DFT results

LDA run on monoclinic Al1 Ga2 Hf2 W1 in C2/m (remark: doubtful: it includes the strain energy of another functional's geometry) finished: E_mix (ref. Hf2WAl3 and Hf2WGa3, both R-3m) = -6.433 meV per atom
HSE06 run on cubic manganese metal (Mn) in Fm-3m finished: near-Fermi-level density of states (DOS, window half-width ≈ 0.4 eV) = 0.679 states/eV per atom
HSE12s+SOC run on tetragonal Mo1 Nb1 O4 in I-4m2, (100) surface, 7.9 Å thick film finished: near-Fermi-level density of states (DOS, window half-width ≈ 0.2 eV) = 0.195 states/eV per atom
PBEsol run on tetragonal Ba1 Ga1 Mg1 Sn2 in I-4m2 finished: near-Fermi-level density of states (DOS, window half-width ≈ 0.2 eV) = 0.436 states/eV per atom
r2SCAN run on CsYbS2 in P63/mmc finished: near-Fermi-level density of states (DOS, window half-width ≈ 0.4 eV) = 2.661 states/eV per atom
LDA run on orthorhombic Cd5 S3 Te2 in Imm2 (remark: doubtful: it includes the strain energy of another functional's geometry) finished: formation energy per atom = -0.5 eV atom⁻¹
r2SCAN run on Heusler TiCo2Al, Si_Al defect, 1 in every 8 substituted finished: substitution energy = -0.5 eV
r2SCAN run on orthorhombic Sn1 Te4 Zr1 in Imma, (110) surface, 8.4 Å thick film finished: conduction band minimum below the vacuum level = 5.4 eV